| crystal | space group | case | method | remark | result |
|---|---|---|---|---|---|
| Ba2Bi2O7 | C2/m | - | DFT-PBEsol | - | median photon energy hν for optical transitions 5.107 eV |
| Ca2O8Si3 | C2/m | +1% equibiaxial strain in (001), other strain components zero | DFT-PBEsol | - | median photon energy hν for optical transitions 11.59 eV; strain energy 1.873 meV atom⁻¹; mean in-plane stress σ_∥ (positive = tensile) 3.327 GPa |
| downeyite (O2Se) | - | uniaxially strained by -1.2% along [100] | rev-vdW-DF2 | - | median photon energy hν for optical transitions 6.198 eV; strain energy 0.212 meV atom⁻¹; stress along the uniaxial loading direction (positive for tension) -0.234 GPa |
| F8InNb | Amm2 | - | r²SCAN+D3(BJ) | - | median photon energy hν for optical transitions 10.23 eV |
| KNb3O9Rb2 | P3m1 | - | OFR2 | - | median photon energy hν for optical transitions 5.608 eV |
| CaO3Sb | R-3 | - | DFT-r2SCAN | - | median photon energy hν for optical transitions 6.509 eV |
| BrHgI | Cmc21 | - | rev-vdW-DF2 | - | median photon energy hν for optical transitions 4.960 eV |
| BMg3N3 | P4/mmm | (001) in-plane biaxial strain of +1% | mBJ | - | median photon energy hν for optical transitions 8.836 eV |
| AuRhO2 | R-3m | +1.8% shear strain between [1-100] and [0001] | DFT-HSE06 | - | median photon energy hν for optical transitions 5.433 eV; strain energy 0.450 meV atom⁻¹; shear stress component 0.629 GPa |
| As4HgMg4Zn | P3m1 | uniaxially strained by -4.5% along [0001] | DFT (LDA) | - | median photon energy hν for optical transitions 2.927 eV; strain energy 12.14 meV atom⁻¹; stress along the uniaxial loading direction (positive for tension) -4.233 GPa |
| N2TeZr2 | Immm | (001) in-plane biaxial strain of +1% | DFT-PBEsol | - | median photon energy hν for optical transitions 3.620 eV; strain energy 2.730 meV atom⁻¹; mean in-plane stress σ_∥ (positive = tensile) 2.348 GPa |
| Ba2GeS3 | C2/c | - | SOGGA | - | median photon energy hν for optical transitions 4.366 eV |
| PbSe3Zr | Pm-3m | - | DFT-r2SCAN | - | median photon energy hν for optical transitions 2.325 eV |
| BiCa2O6Os | R-3 | (0001) in-plane biaxial strain of -1% | HSE12 | doubtful: the result may have an error that comes from the set-up or the analysis | median photon energy hν for optical transitions 7.424 eV |
| As2Cd | I4122 | (110) in-plane biaxial strain of +1% | DFT-PBEsol | - | median photon energy hν for optical transitions 2.749 eV; strain energy 1.366 meV atom⁻¹; mean in-plane stress σ_∥ (positive = tensile) 0.993 GPa |
| HfZrSi2C4 | P3m1 | - | DFT-PBEsol | - | median photon energy hν for optical transitions 2.886 eV |
| Sc3InO6 | R3 | - | DFT-r2SCAN | - | median photon energy hν for optical transitions 8.359 eV |
| CH6N3O4Re | P-1 | - | r²SCAN+rVV10 | - | median photon energy hν for optical transitions 8.367 eV |
| As2O6Te | Aea2 | - | DFT-PBEsol | - | median photon energy hν for optical transitions 6.527 eV |
| SrTa2O6 | P4/mmm | - | DFT-r2SCAN | - | median photon energy hν for optical transitions 7.194 eV |
| AlBIn2P4 | Amm2 | - | DFT-PBEsol | - | median photon energy hν for optical transitions 3.996 eV |
| Sr2SnO4 | P42/ncm | +0.5% uniaxial strain along [001] | DFT-r2SCAN | - | median photon energy hν for optical transitions 9.393 eV; strain energy 0.166 meV atom⁻¹; stress along the uniaxial loading direction (positive for tension) 0.821 GPa |
| CdF6Hf | P4/mmm | P4/mmm chemical order, 33% hetero-pairs | r²SCANh | - | median photon energy hν for optical transitions 13.18 eV |
| NaO8S2Sc | C2/m | - | DFT-r2SCAN | - | median photon energy hν for optical transitions 12.02 eV |
| Au4Br8CdHg | Amm2 | at the lattice parameters of Ag4CdHgBr8 | DFT-PBEsol | - | median photon energy hν for optical transitions 5.335 eV |
| tetragonal WO3 | P4/ncc | - | DFT-r2SCAN | - | median photon energy hν for optical transitions 5.148 eV |
| Pd3ZnO6 | Cmmm | -0.5% uniaxial strain along [010] | DFT-PBEsol | - | median photon energy hν for optical transitions 2.353 eV; strain energy 0.247 meV atom⁻¹; stress along the uniaxial loading direction (positive for tension) -1.260 GPa |
| Ge3PbTe4 | R3m | at 3 gigapascals | DFT (LDA) | - | median photon energy hν for optical transitions 1.699 eV |
| CoNiSi3V | R3m | - | DFT-r2SCAN | - | median photon energy hν for optical transitions 2.601 eV |
| BiGaS3Se2Sn2 | Cm | - | DFT-PBEsol | - | median photon energy hν for optical transitions 2.700 eV |
| AlCu2InSe4 | Aem2 | - | AK13 | - | median photon energy hν for optical transitions 4.484 eV |
| Bi2O6Sr | P-31m | uniaxially strained by +1% along [11-20] | DFT-PBEsol | - | median photon energy hν for optical transitions 6.748 eV; strain energy 0.496 meV atom⁻¹; stress along the uniaxial loading direction (positive for tension) 1.104 GPa |